Calculated properties

compound, space group, system, method, largest spin moment on one atom [μB], energy relative to the rutile structure [meV/atom]
rutile MoO2, P42/mnm, started as P21/c, DFT-PBE, 1.810, 0.000